Computed values

Calculations on the (110) surface of Ni2AuCu (P4mm) (5.7 Å film) with r2SCAN yield an average DOS within approximately ±0.2 eV of the Fermi level of 0.680 states/eV per atom, a spin polarisation near the Fermi level of -55.42 % and a largest local magnetic moment (spin contribution) of 0.765 Bohr magnetons.